Simulation summary

When ZrVO4 in C2/m is calculated with PET-OMat-S (machine-learned potential), the G_Hill is 48.94 GPa, the aggregate Young's modulus Y (VRH) is 131.8 GPa and the νH is 0.347.

When Rb3CsBr4F4 in Amm2 is calculated with GGA-PBEsol, the G_Hill is 8.06 GPa, the aggregate Young's modulus Y (VRH) is 21.41 GPa, the highest phonon frequency at q = 0 for the cell used in the calculation is 293.3 cm-1, the ΔE_mix vs. I4/mmm RbBrF and I4/mmm CsBrF is 5.057 meV atom⁻¹, the νH is 0.329 and the polycrystalline longitudinal sound velocity is 2.814 km s⁻¹.

We ran GGA-PBEsol on NbWPtAl3 intermetallic in R3m and found that its G_Hill is 124.0 GPa, its aggregate Young's modulus Y (VRH) is 306.9 GPa, its ΔE_mix vs. R-3m W2PtAl3 and R-3m Nb2PtAl3 is -29.98 meV atom⁻¹, its νH is 0.238, its polycrystalline longitudinal sound velocity is 5.935 km s⁻¹ and its transverse sound velocity vt of the polycrystalline aggregate is 3.481 km s⁻¹.

When CsNa2Bi intermetallic in Pmmn is calculated with LDA, the G_Hill is 6.88 GPa, the aggregate Young's modulus Y (VRH) is 17.54 GPa and the νH is 0.274.

When AlGa2B2P5 in Cm is calculated with PET-OMat-S (machine-learned potential), the G_Hill is 68.70 GPa, the aggregate Young's modulus Y (VRH) is 168.1 GPa, the highest phonon frequency at q = 0 for the cell used in the calculation is 685.9 cm-1, the ΔE_mix vs. Cm Ga2Al3P5 and Cm Ga2B3P5 is 49.32 meV atom⁻¹, the νH is 0.223 and the empirical-model Hv is 10.37 GPa.

When MgHg3O2S2 in C2 is calculated with GGA-PBEsol, the G_Hill is 12.36 GPa, the aggregate Young's modulus Y (VRH) is 35.09 GPa, the highest phonon frequency at q = 0 for the cell used in the calculation is 539.9 cm-1, the ΔE_mix vs. I-42d Hg2OS and I-42d Mg2OS is -5.603 meV atom⁻¹, the νH is 0.419 and the polycrystalline longitudinal sound velocity is 3.434 km s⁻¹.

When Zn4SeS3 in Cm is calculated with GGA-PBEsol, the G_Hill is 32.11 GPa, the aggregate Young's modulus Y (VRH) is 84.27 GPa, the νH is 0.312, the polycrystalline longitudinal sound velocity is 5.095 km s⁻¹, the transverse sound velocity vt of the polycrystalline aggregate is 2.663 km s⁻¹ and the Debye characteristic temperature from elastic data is 326.7 K.

When CuFeSb2Te2 in Pmc2_1 is calculated with PET-OMat-S (machine-learned potential) (remark: not the ground state), the G_Hill is 11.27 GPa, the aggregate Young's modulus Y (VRH) is 31.13 GPa, the highest phonon frequency at q = 0 for the cell used in the calculation is 210.2 cm-1, the ΔE_mix vs. Pnma CuSbTe and Pnma FeSbTe is 5.426 meV atom⁻¹, the νH is 0.382 and the polycrystalline longitudinal sound velocity is 3.188 km s⁻¹.

When the magnesium cadmium zinc selenide MgCdZnSe3 in Imm2 is calculated with GGA-PBEsol, the G_Hill is 18.08 GPa, the aggregate Young's modulus Y (VRH) is 48.83 GPa, the νH is 0.351, the polycrystalline longitudinal sound velocity is 4.061 km s⁻¹, the transverse sound velocity vt of the polycrystalline aggregate is 1.948 km s⁻¹ and the Debye characteristic temperature from elastic data is 221.5 K.

We ran SevenNet-0 (machine-learned potential) on ZnYAsO in R-3m and found that its G_Hill is 31.45 GPa, its aggregate Young's modulus Y (VRH) is 83.69 GPa, its stiffness matrix element C11 is 124.9 GPa, its stiffness matrix element C12 is 54.85 GPa, its stiffness matrix element C13 is 60.49 GPa and its stiffness matrix element C33 is 141.4 GPa.

When the zirconium titanium silicide ZrTi6Si4 in R-3m is calculated with PET-OMAD-S (machine-learned potential), the G_Hill is 59.46 GPa, the aggregate Young's modulus Y (VRH) is 155.1 GPa, the stiffness matrix element C11 is 211.9 GPa, the stiffness matrix element C12 is 92.45 GPa, the stiffness matrix element C13 is 70.56 GPa and the stiffness matrix element C33 is 308.7 GPa.

When SrSbAsO6 in P312 is calculated with MACE-MPA-0 (machine-learned potential), the G_Hill is 50.95 GPa, the aggregate Young's modulus Y (VRH) is 131.0 GPa, the stiffness matrix element C11 is 241.6 GPa, the stiffness matrix element C12 is 107.9 GPa, the stiffness matrix element C13 is 45.26 GPa and the stiffness matrix element C33 is 119.2 GPa.